Simulation summary

* KNa₂Ag₂Cl₅ (I4/mmm): PBEsol, of the electrons alone index of refraction 1.891, refractive index anisotropy (Δn) 0.031
* ErSc3O6 (I212121): r2SCAN, of the electrons alone, at long wavelengths index of refraction 2.033, refractive index anisotropy (Δn) 0.005
* RbTl₂Cr₃O₁₂ (C2/m): r2SCAN, of the electrons alone, at long wavelengths index of refraction 1.951, refractive index anisotropy (Δn) 0.223
* NaScTi₂O₆ (Pmn2₁): HSE06, of the electrons alone, at long wavelengths index of refraction 2.262, refractive index anisotropy (Δn) 0.073
* TlGe2SbSe6 (P1): PBEsol, of the electrons alone, at long wavelengths index of refraction 3.340, refractive index anisotropy (Δn) 0.598
* CeTi₂O₆ (P3̄1m): r2SCAN, of the electrons alone, at long wavelengths index of refraction 2.545, refractive index anisotropy (Δn) 0.094
* Sr(N3)2 (R-3m): r2SCAN, of the electrons alone, at long wavelengths index of refraction 1.656, refractive index anisotropy (Δn) 0.526
* Zr₅F₁₆ (P4/nnc): r2SCAN, of the electrons alone, at long wavelengths index of refraction 2.086, refractive index anisotropy (Δn) 0.677
* hexagonal samarium(III) phosphate: r2SCAN, of the electrons alone, at long wavelengths index of refraction 1.667, refractive index anisotropy (Δn) 0.097
* KLiCdS₂ (I4̄m2): r2SCAN, of the electrons alone index of refraction 2.027, refractive index anisotropy (Δn) 0.147
* HfTiO₄ (hafnium titanate) (Pnc2): r2SCAN, of the electrons alone, at long wavelengths index of refraction 2.296, refractive index anisotropy (Δn) 0.158 [experiment: HfTiO4 (orthorhombic, Pbcn): refractive index = 2.2 (film, at 550 nm, annealed, XPS Hf:Ti 0.38:0.62)]
* Sr₄Re₇O₂₈Cl (P1): r2SCAN, of the electrons alone, at long wavelengths index of refraction 1.608, refractive index anisotropy (Δn) 0.023